When orthorhombic Mn4Sr4O11 (space group Amm2) (element: O, temperature: 1200, vacancies: 2) is calculated with PET-OMat, by classical dynamics, the log10 of O's tracer diffusion coefficient (or its upper limit) at 1200 K with 2% of its sites empty, in dynamics under a universal potential is -6.97 cm²/s, the log10 of O's ionic conductivity (or its upper limit) at 1200 K with 2% of its sites empty, in dynamics under a universal potential is -1.40 S/cm and the activation energy of O's diffusion with 2% of its sites empty, in dynamics under a universal potential is 1.04 eV.